DFT results

* orthorhombic Sb2S3, Pt(i) defect: r2SCAN+rVV10 platinum Bader net charge at a total defect charge of +4 0.31 e, platinum Bader net charge at a total defect charge of 0 -0.19 e, platinum Bader net charge at a total defect charge of -2 -0.47 e
* amorphous indium gallium oxide with an atomic In:Ga ratio of 1:1, Ga atom (bonded to 4 O at 1.79 to 1.89 Å) (the higher in coupling of 2 such), undefected host, quenched structure no. 5: r2SCAN with semicore states (remark: such values missed their lab check; a learned potential made the glass) nuclear quadrupole coupling constant C_Q of ⁷¹Ga -16.9 MHz
* ferroelectric orthorhombic HfO2, Al(Hf)-N(O) pair, charge -1, spin 1/2, on the O site with 3 Hf at a mean 2.10 Å, about C1 symmetry, nucleus: O with 3 Hf at 2.02 to 2.16 Å, 2.69 Å from the atom with the most spin: r2SCAN on HSE06 geometries (remark: the electron may be partly the host's own) nuclear quadrupole coupling constant of ¹⁷O 1.53 MHz, N↑ − N↓ in the atom's Voronoi cell 0.045 electrons
* h-BN, B(N)-H(i) pair, at the measured lattice, charge 0, spin 1/2, about Cs symmetry, nucleus: N with 3 B at 1.43 to 1.46 Å, 2.55 Å from the atom with the most spin, mean of 2 alike: HSE06 nitrogen-14 hyperfine interaction tensor eigenvalue closest to zero 2.30 MHz, ¹⁴N A-tensor eigenvalue of intermediate magnitude 2.35 MHz, principal ¹⁴N hyperfine coupling constant of largest magnitude 6.46 MHz, core spin-polarisation contribution to the ¹⁴N Fermi contact term -1.17 MHz